Computed values

(Ca, Ta)-codoped t-ZrO₂ (P42/nmc) with dopants on 6.25% and 12.5% of cation sites, respectively, fully relaxed, single Zr₂₆Ta₄Ca₂O₆₄ SQS by r²SCAN+rVV10 (remark: the cell is held, and may deform if free) -> effective infrared-active mode frequency 179 cm-1